Computed values

gas-phase release of a singly charged bromine cation from NbOBr3⁺ to form NbOBr2 | ωB97M-V//ωB97X-D3(BJ) (remark: not checked against measurements) | E_diss at 0 K: 4.65 eV
single Sn atom adsorbed on clean TiN(100) | transition-state theory on rev-vdW-DF2 with r2SCAN+rVV10's prefactor (remark: the same calculation in r2SCAN+rVV10 missed its lab check on barriers; the program warned about an electronic state) | jump rate per path along the easiest diffusion direction at 25 °C: 12 s⁻¹ | jump rate per path along the easiest diffusion direction at 100 °C: 2100 s⁻¹ | jump rate per path along the easiest diffusion direction at 250 °C: 730000 s⁻¹ | jump rate per path along the easiest diffusion direction at 400 °C: 1.9e+07 s⁻¹
cubic Si (elemental silicon) [Fd-3m, #227], As substituting for Si at the Lomer dislocation, Burgers vector 1/2⟨110⟩, line along ⟨110⟩, glide plane (001), core structure: 5/7 ring, one defect per 15.4 Å of line | HSE06 on r2SCAN geometries (remark: the same calculation in r2SCAN missed its lab check; the crystal between the cell's cores is strongly sheared) | Eb to the dislocation (q = +1, Eb > 0 attractive): 0.33 eV
amorphous Al2O3 surface with an OH density of 7.2 nm⁻², Mo(CO)6 adsorbed on a full inhibitor layer of butylphosphonic acid (bound by BuPO3H2 + OH* → PC4H10O3* + H2O; 5.4 per nm²), less one molecule per cell,, 1.11 nm² cell | r2SCAN+rVV10 (remark: not checked against measurements; one patch of a glass that a learned potential made; the reference layer relaxed to a lower form; the slab has a lower form) | molecular adsorption energy (negative if bound): -0.62 eV
bare W(110), reaction HfCp(OMe)3 → C8H13HfO3* + H* (by C-H scission; HfCp(OMe)3 = (cyclopentadienyl)trimethoxohafnium) at a full inhibitor layer of (dimethylamino)trimethylsilane (bound by SiMe3(NMe2) → SiC5H14N* + ½ H2; 2.0 per nm²), 1.48 nm² cell | r2SCAN+rVV10 (remark: not checked against measurements; the inhibitors move aside, over an unknown barrier) | apparent barrier (transition state vs. separated reactants): 0.37 eV | activation barrier from the adsorbed state: 1.07 eV | TS energy on the inhibited surface relative to that on the uninhibited surface, each at its best site: 3.67 eV | E(adsorbed products) − E(separated reactants): -1.06 eV
gas-phase dissociative ionization e⁻ + AsH2Ph → AsH2 + Ph⁺ + 2 e⁻ | PBE0-D3(BJ)//ωB97X-D3(BJ) (remark: not checked against measurements) | thermochemical threshold at 0 K: 11.30 eV
pristine Pt(111), surface Pt atom (bonded to 9 Pt, and to C of the adsorbate; 0.1 Å above the adsorbate-free surface's top heavy atom) beside the adsorbed product of the step RuCp2 → C10H9Ru* + H* (RuCp2 dissociates at a C-H bond of a ring), coverage 0.94 per nm² | RPBE ΔSCF on r2SCAN+rVV10 geometries (remark: its lab check passed, but had no case like this; the program warned about the relaxation's electronic state; the product may have lower forms) | Pt 4f7/2 core-level binding energy relative to EF (calibrated against one experimental peak): 71.77 eV | EB(Pt 4f7/2) − EB(substrate Pt 4f7/2): 0.70 eV
gas-phase ion-pair formation e⁻ + Rh(thd) → Rh⁺ + thd⁻ + e⁻, thd: 2,2,6,6-tetramethyl-3,5-heptanedionato | ωB97M-V//ωB97X-D3(BJ) (remark: not checked against measurements; a ground state's spin is unsure; spin-contaminated; an atom's spin-orbit lowering may be too small) | thermochemical threshold at 0 K: 7.83 eV